First-principles data

Q: What does rev-vdW-DF2 give for the CH3NH2* → CH3NH* + H* step on a η2-CuAl(001) slab with Al/Cu termination, Miller indices referred to axes b < c < a?
A: The length of the breaking N-H bond in the transition state is 1.57 Å, the imaginary frequency of the transition state (magnitude, rigid slab) is 1075 cm⁻¹, the net Bader charge on the adsorbate in the activated complex is -0.94 e and the ZPVE correction to the forward barrier height is -0.24 eV.